Calculated properties

| Crystal | Space group | Theory | Remark | ω$_{max}$(Γ) [cm⁻¹] |
|---|---|---|---|---|
| In2Ga2SSe3 | Pm | PET-OMat-S+D3(BJ) (machine-learned potential) | without LO-TO splitting | 286 |
| MnPd$_{4}$Cu$_{4}$ | I4/mmm | MACE-MPA-0 (machine-learned potential) | without LO-TO splitting | 231 |
| Mn3Cu4Ge2 | P-62m | PBEsol | without LO-TO splitting | 260 |
| BaGa5 | P6/mmm | PBEsol | without LO-TO splitting | 172 |
| HfNbTi2C4 | Cm | PBEsol | without LO-TO splitting | 735 |
| LaAu$_{2}$GaSi | P4/nmm | PBEsol | without LO-TO splitting | 351 |
| V3Rh2Pt | P4/mmm | PBEsol | without LO-TO splitting | 290 |
| In$_{5}$NP$_{3}$As | Cm | PBEsol | without LO-TO splitting | 492 |
| Mg3RhPt2 | P-3m1 | PBEsol | without LO-TO splitting | 326 |
| La$_{2}$YSb$_{2}$ | P4/mbm | PET-OMat-S (machine-learned potential) | without LO-TO splitting | 146 |
| Mg2Y | I41/amd | SevenNet-0 (machine-learned potential) | without LO-TO splitting | 176 |
| Rh$_{3}$PtAl$_{4}$ | P4/mmm | PET-MAD-S 1.6 (machine-learned potential) | doubtful: it relaxed to a cell whose proportions differ from the given one's by over 8%; without LO-TO splitting | 404 |
| CdHgZn$_{3}$Se$_{5}$ | Imm2 | Stillinger-Weber (force field) | without LO-TO splitting | 322 |
| CaCuBi | P63mc | r²SCAN | doubtful: it relaxed to a cell whose proportions differ from the given one's by over 8%; without LO-TO splitting | 212 |
| AuCu$_{3}$Sn$_{2}$Bi$_{2}$ | P3m1 | PET-OMat-S (machine-learned potential) | without LO-TO splitting | 212 |
| Sc$_{3}$Pd$_{2}$In$_{3}$ | P$\bar{6}$2m | PBEsol | without LO-TO splitting | 219 |
| Pd$_{2}$Au$_{3}$CuSn$_{6}$ | P$\bar{3}$m1 | PBEsol | without LO-TO splitting | 197 |
| Ra2PbTeO6 | Fm-3m | PET-MAD-S 1.6 (machine-learned potential) | without LO-TO splitting | 646 |
| IrPdZnSn | I$\bar{4}$m2 | SevenNet-0 (machine-learned potential) | without LO-TO splitting | 148 |
| Ta$_{4}$Mo$_{3}$ | C2/m | EAM (force field) | without LO-TO splitting | 222 |
| MnPt$_{3}$Cu | Cmcm | SevenNet-l3i5 (machine-learned potential) | not the ground state; without LO-TO splitting | 301 |
| Ti2Co6B | Fm-3m | PBEsol | without LO-TO splitting | 727 |
| AgInZrTe3 | P21/m | PET-OMat-S (machine-learned potential) | without LO-TO splitting | 194 |
| LaRhGa | P63/mmc | PBEsol | without LO-TO splitting | 214 |